alpha-cristobalite SiO₂(101) with mixed OSiMe3/OH termination (2.4 and 2.4 groups/nm², respectively), band of the symmetric Si-C stretch of CH3 bonded to Si (mixed with the symmetric Si-O stretch of O bonded to two Si; 4 modes per cell), A_cell = 1.6 nm²
functional: DFT (PBEsol)
remark: such values missed their lab check in r2SCAN+rVV10; one of several forms of this termination; less sure, as it couples to atoms that were held
intensity-weighted ⟨ν̃_harm⟩: 587 cm^-1

monoclinic HfO2 (P21/c), Nb on Hf's site next to Sc on Hf's site, charge -1, spin 1/2, about C1 symmetry
functional: r2SCAN on HSE06 geometries
total spin population on the Hf atoms: 0.05 electrons
total spin population on the Nb atoms: 0.75 electrons
total spin population on the O atoms: 0.19 electrons
total spin population on the Sc atoms: 0.01 electrons